{"compound": "gaseous AlCl(NiPr2)⁻", "system": "singlet, anion of: chloro(diisopropylamido)aluminium", "method": "ωB97X-D3(BJ)", "ZPE correction [eV]": 5.343}
{"compound": "aminated monoclinic HfO2(001), with 3.8 bridging NH2 and 3.8 bridging OH per nm²", "system": "reaction N-H* + HfCl4 → N-HfCl3* + HCl (first ligand exchange), 1.06 nm² cell", "method": "r2SCAN+rVV10", "remark": "other bonds change too", "r(Hf-N), bond formed, in the product geometry [Å]": 1.96}
{"compound": "V_O–H complex near the Si(001)/HfO2 interface", "system": "0.3 Å into the amorphous HfO2 from interface 1, the upper (001) face of Si against HfO2", "method": "HISS", "remark": "one site in one model; the passivant doesn't stay bonded at the defect; includes a wider rearrangement of the stack; its depth differs with its charge; the same calculation in HSE06 missed its lab check", "(+3/+1) charge transition level above the Si VBM [eV]": 1.08}
{"compound": "substitutional N at the O site in a-InGaZnO with In:Ga:Zn = 5:1:6", "system": "charge -1, as a nitride ion, with N bonded to Ga at 1.87 Å, Zn at 1.99 Å, In at 2.08 Å, In at 2.19 Å", "method": "DFT (r2SCAN)", "remark": "a learned potential made the glass", "highest harmonic vibrational frequency of the defect atoms (host fixed) [1/cm]": 667, "net charge on that N (Bader partitioning) [e]": -1.58}
{"compound": "bare anatase TiO2(101)", "system": "surface Ti atom (bonded to 5 O, and to O of the adsorbate; 0.8 Å below the adsorbate-free surface's top heavy atom) beside reacted MoOCl4 (split into Cl3MoO (on O and Ti) and Cl (on Ti)), coverage 0.86 per nm²", "method": "HSE06 ΔSCF on r2SCAN+rVV10 geometries", "remark": "its lab check passed, but had no case like this; its calibration, in a metal, may not carry over; other products may be lower; less sure for a transition metal in a compound", "titanium 2p3/2 ionisation energy referred to the adsorbate-free surface's vacuum level after calibration against a single measured line [eV]": 463.53}
{"compound": "gaseous Al(NMe2)2", "system": "name: bis(dimethylamido)aluminium", "method": "ωB97M-V//ωB97X-D3(BJ)", "energy change on structural relaxation of the cation after vertical ionization [eV]": -0.95, "energy of the optimised anion relative to the vertically formed anion [eV]": -0.37}
{"compound": "bilayer of a-HfO2 on top of a-SiO2", "system": "Si atom (bonded to 3 O at 1.66 to 1.70 Å and 1 Hf at 2.86 Å; 1.4 Å from the defect's centre; 0.9 Å into the amorphous SiO2 from the interface) at an O vacancy (charge 0; 0.3 Å into the amorphous HfO2 from the interface) in a stack", "method": "r2SCAN ΔSCF on HSE06 geometries", "remark": "atoms' shifts narrowly missed their lab check; one small model of the interface; the frozen core made Si's shifts 12% too large in test molecules", "Si 2p binding energy shift with respect to the same atom without the defect [eV]": -1.41}
{"compound": "a-In–Ga–Zn–O with cation ratio In:Ga:Zn = 2:2:1", "system": "Ga atom (bonded to 4 O at 1.78 to 1.90 Å), quenched structure 7, no defects", "method": "DFT (r2SCAN)", "remark": "such values missed their lab check; a learned potential made the glass", "⁷¹Ga quadrupole coupling C_Q (eQV_zz/h) [MHz]": -19.9, "quadrupolar asymmetry parameter ηQ": 0.09}
{"compound": "the reaction HI* + Cl* → HCl* + I* on W(110)", "method": "rev-vdW-DF2", "remark": "not checked against measurements", "surface reaction energy ΔE, each adsorbate in its own cell [eV]": -0.02}
{"compound": "interstitial F in amorphous In-Ga-Zn oxide (In:Ga:Zn = 2:1:2)", "system": "at a site where it rests at charge -1 as a fluoride ion, with F bonded to Ga at 1.95 Å, Zn at 1.95 Å, Zn at 2.25 Å, Fermi level at the conduction band minimum, against ½F2", "method": "HISS", "remark": "a learned potential made the glass; not checked against measurements; one site in one model; includes a lasting rearrangement of the glass", "defect formation energy E^f[X^q] for q = -1 [eV]": -2.96}
{"compound": "reaction GeH2(CO)(g) → GeH(CO)(g) + H(g)", "method": "ωB97M-V//ωB97X-D3(BJ)", "remark": "not checked against measurements", "bond dissociation energy (BDE) at 0 K [eV]": 2.74}
{"compound": "Ni2Al3", "space_group": "P-3m1", "system": "randomly placed Ni atoms on Al sites, 12.0 per 100 lattice sites, or 20% of the Al sites", "method": "DFT-PBEsol", "calculated density [g/cc]": 5.54, "volume change relative to the perfect crystal with the same number of lattice sites (uncertainty at least 0.5 percentage points) [%]": -3.2}
{"compound": "gas-phase reaction Al(vinyl)3 → Al(vinyl)2 + vinyl", "method": "PBE0-D3(BJ)", "remark": "not checked against measurements", "bond-breaking enthalpy at 298 K [kJ/mol]": 368.9, "molar reaction entropy Δ_rS_m at 298 K and 1 bar [J/(mol K)]": 180}
{"compound": "gas-phase reaction Mg(allyl)2 → Mg(allyl) + allyl", "method": "ωB97M-V//PBE0-D3(BJ)", "remark": "not checked against measurements", "bond-breaking enthalpy at 298 K [kJ/mol]": 225.2, "free energy change ΔG for the reaction at 298 K, 1 bar [kJ/mol]": 175, "free energy change ΔG for the reaction at 500 K, 1 bar [kJ/mol]": 139, "free energy change ΔG for the reaction at 700 K, 1 bar [kJ/mol]": 103}
{"compound": "bare Ru(0001) surface relative to amorphous SiO2 with 4.1 OH nm⁻²", "system": "initial uptake of pentakis(dimethylamido)tantalum after the inhibitor aniline (100 Pa; a layer with a one-molecule gap in each cell wherever it stays), under 10 Pa of precursor", "method": "transition-state theory on rev-vdW-DF2//r2SCAN+rVV10 (no better than guessing on published processes)", "remark": "this method missed its lab check on sticking probabilities; first steps on ideal surfaces, not a film's selectivity; one patch of a glass that a learned potential made; the slab has a lower form; this approach missed its lab check on selectivity; uptake on Ru(0001) may be too high", "log10 uptake rate on Ru(0001) minus log10 uptake rate on SiO2 at 150 °C": -1.5, "log10 uptake rate on Ru(0001) minus log10 uptake rate on SiO2 at 250 °C": -3.2, "log10 uptake rate on Ru(0001) minus log10 uptake rate on SiO2 at 350 °C": -4.2}
{"compound": "BiO4Re", "space_group": "Cmcm", "system": "r2SCAN cell and atomic positions, with b > c > a", "method": "DFT-PBEsol", "ballistic conductance per unit area across the (111) plane [×10¹⁵ S/m²]": 0.439}
{"compound": "corundum (aluminium oxide)", "system": "(La_{Al} + H_{i}) complex, C1 geometry, q = -1", "method": "PBEsol at r2SCAN's lattice", "mean bond length d_H–Al from the defect H to its 2 nearest Al atoms (80-atom host supercell, 1×1×1 k-mesh) [Å]": 1.728}
{"compound": "mixed H/Br-terminated Si(111), made from the one-H-per-top-Si-atom surface by replacing 0.9 H per nm² with Br", "system": "1.15 nm² surface cell", "method": "r2SCAN+rVV10", "remark": "from a provisional projection", "mean ICOHP per Br–Si bond, added Br with 1 Si neighbours [eV]": -5.96, "ICOBI_avg (Br–Si) for added Br with 1 Br–Si bonds": 0.88}
{"compound": "vacancy-compensated Ge-doped rocksalt Zn0.67Mg0.33O (Ge on 2.08% and vacancies on 2.08% of all cation sites)", "system": "no applied stress, one SQS realization with cell contents Zn30Mg16GeO48", "method": "DFT-PBEsol", "remark": "not checked against measurements", "lattice constant a [Å]": 4.246}
{"compound": "aqueous cleavage of the Si-O bond of C8H24O4Si4 (SMILES C[Si]1(C)O[Si](C)(C)O[Si:1](C)(C)[O:2][Si](C)(C)O1, between its mapped atoms) by OH⁻", "system": "3 extra explicit H2O, [etchant] = 1 M, associative pathway", "method": "r2SCAN-D4/SMD//B3LYP-D4", "remark": "this method missed its lab check; the change with temperature is unreliable", "log10 of the Eyring rate constant per bond (s⁻¹) at 80 °C and 1 M etchant": -1.8}
{"compound": "amorphous InGaZnO4 (cooled at 270 K/ps)", "system": "In atom (neighbours O at 2.04, 2.09, 2.12 and 2.20 Å; nearest metal Ga at 3.26 Å; 2.16 Å from the defect) with the most spin in its sphere at an O vacancy (charge +1; the missing O was bonded to 2 In and 2 Zn; nearest metals Zn at 1.9 Å, In at 2.2 Å, In at 2.3 Å, Zn at 2.5 Å and Zn at 3.2 Å)", "method": "LAK on r2SCAN geometries", "remark": "not checked against measurements; a learned potential made the glass; the isotropic part lacks core polarization; this form is never the stable one in HSE06", "isotropic hyperfine constant A_iso of ¹¹⁵In [MHz]": 1428, "principal value of A(¹¹⁵In) with the smallest magnitude [MHz]": 1388, "principal ¹¹⁵In hyperfine coupling constant of intermediate magnitude [MHz]": 1391, "principal value of A(¹¹⁵In) with the largest magnitude [MHz]": 1505}
{"compound": "the reaction Ru(cyclo[CCHCHCHCHCH])(chd)* → Ru(chd)* + cyclo[CCHCHCHCHCH]* on Ru(0001) precovered with 7.5 CO per nm²", "system": "1.59 nm² cell, chd: 1,3-cyclohexadiene", "method": "rev-vdW-DF2", "length of the breaking Ru-C bond in the transition state [Å]": 2.92, "ν‡ (magnitude of the imaginary frequency, fixed slab) [1/cm]": 60, "net Bader charge of the adsorbate at the transition state [e]": 0.26, "ZPE correction to Ea,fwd [eV]": -0.01}
{"compound": "Al3Sc(111)/WC-type TaN(0001) CSL heterointerface (Ta-terminated TaN) with interstitial F", "system": "solute coverage 1 atom per 0.87 nm², 1:4 coincidence cell, 0° rotation, TaN strained -1.6% and -1.6%", "method": "DFT (r2SCAN)", "remark": "this method missed its lab check; an idealized interface, with no sites tried inside the TaN; the host has moments that may be an artifact; the conductor would break within itself first", "Rice-Wang ΔW_sep per solute, solute retained on the cleaved TaN surface (< 0 embrittling) [eV]": -2.77, "change in work of separation per unit area, solute on the TaN fracture surface [J/m²]": -0.51}
{"compound": "amorphous Si3N4 with 4.3 F and 4.3 NH per nm²", "system": "etch step (*N)2SiF2 + CHF3(g) → (*N)SiF3 + *N(CHF2) (CHF3 breaking the Si-N back bond; once the site has reacted with 1 HF), at the Si that starts bonded to F at 1.58, F at 1.58, N at 1.72 and N at 1.74 Å, whose 1.72 Å bond breaks, 1.16 nm² cell", "method": "r2SCAN+rVV10", "remark": "one patch of a glass that a learned potential made; one site of one small amorphous model; the surface is metastable, as it has a lower form", "zero-point vibrational energy (ZPVE) correction to the barrier height from the adsorbed state [eV]": -0.06, "zero-point energy difference, transition state minus isolated reactants [eV]": -0.05, "zero-point contribution to the adsorption energy of the reactant [eV]": 0.01}
{"compound": "oxygen interstitial close to the amorphous SiO2/amorphous InGaZnO4 interface", "system": "inside the amorphous InGaZnO4 film, 3.0 Å off interface 2, +1 state bonded to 1 indium and 1 oxygen, -2 state bonded to 3 indium", "method": "hybrid DFT (HSE06)", "remark": "one site in one model; includes a wider rearrangement of the stack; this method missed its lab check; includes rebonding", "ε_vert(+1→0) − E_VBM(a-InGaZnO4) [eV]": 3.39, "reorganisation energy released in charge state 0 after vertical charge transition from +1 [eV]": 1.92, "ε_vert(0→+1) − E_VBM(a-InGaZnO4) [eV]": 0.10, "reorganisation energy released in charge state +1 after vertical charge transition from 0 [eV]": 1.36, "1D configuration coordinate offset ΔQ, charge states +1/0 [amu^½ Å]": 10.1}
{"compound": "a-In–Ga–Zn–O with cation ratio In:Ga:Zn = 1:1:4", "system": "O atom (bonded to 2 In and 1 Ga at 1.87 to 2.17 Å), quenched structure 1, no defects", "method": "LAK on r2SCAN geometries", "remark": "such values missed their lab check; a learned potential made the glass", "¹⁷O QCC (C_Q) [MHz]": 3.53}
{"compound": "gaseous SiCl2(AsH3)⁻", "system": "doublet, in loosely held pieces, anion of: (arsine)dichlorosilicon", "method": "ωB97X-D3(BJ)", "Hirshfeld partial charge on silicon [e]": -0.18, "per-atom Cl Hirshfeld charge [e]": -0.33, "Hirshfeld spin on Si": 0.69, "Hirshfeld spin population on each Cl atom": 0.08}
{"compound": "amorphous-phase Zr2Al2O7", "system": "reaction Al-O + NH3 → Al-NH2 + H-O of one molecule with one Al-O bond, single typical site, bond length 1.85 Å, target Al coordination: 6 O, leaving O coordination: 2 Al and 1 Zr, angles to the bond at O: 111°, 114°", "method": "PBE0-D3(BJ) on r2SCAN+rVV10 geometries", "remark": "a learned potential made the glass; the attacked bond doesn't fully break", "calculated Eg (Γ point, TS) [eV]": 5.99, "calculated Eg (supercell, Γ, product state) [eV]": 5.93}
{"compound": "gaseous IrH(CO)3⁻", "system": "doublet, anion of: tricarbonylhydridoiridium", "method": "ωB97X-D3(BJ)", "Hirshfeld partial charge on iridium [e]": -0.25, "Hirshfeld partial charge on hydrogen [e]": -0.10, "minimum Hirshfeld fragment charge of one carbonyl ligand [e]": -0.23, "highest sum of the C and O Hirshfeld charges within one carbonyl ligand [e]": -0.18, "Hirshfeld spin on Ir": 0.16, "Hirshfeld spin on H": 0.01}
{"compound": "a C dangling bond (backed by three Si) near the interface of SiO2 on the polar faces of 4H-SiC (model 3)", "system": "1.0 Å into the 4H-SiC from interface 2, the C face, (000-1), of 4H-SiC against SiO2", "method": "hybrid DFT (HSE06)", "remark": "one site in one model; one charge is only metastable; this method failed its lab check", "ε(+1/0) − E_VBM, 4H-SiC [eV]": -0.13, "EC − ε(+1/0) of 4H-SiC [eV]": 3.26, "defect level (+1/0) above EV of a-SiO2 [eV]": 2.52, "conduction band minimum of amorphous SiO2 minus the (+1/0) charge transition level [eV]": 4.95}
{"compound": "(01-12)-oriented InF3 surface", "system": "reaction In* + F* + HBr(g) → InBr* + HF(g) at a top In atom (originally bonded to 6 F), 1.17 nm² surface cell", "method": "RPBE//r2SCAN+rVV10", "remark": "not checked against measurements", "ΔE_uptake of the ligand [eV]": -0.37}
{"compound": "3C-SiC", "space_group": "F-43m", "system": "B on C's site, charge -1, no free-carrier scattering, 1e20 defects/cm³", "method": "r2SCAN + T-matrix and Boltzmann transport", "remark": "this method missed its lab check on dopants that give free carriers; the defect's scattering is probably a little low; the change in the bonds probably reaches beyond the atoms calculated", "LTC at 300 K with a 20 nm boundary MFP [W/(m·K)]": 36.5, "LTC at 300 K with a 100 nm boundary MFP [W/(m·K)]": 105, "LTC at 300 K with a 1000 nm boundary MFP [W/(m·K)]": 248}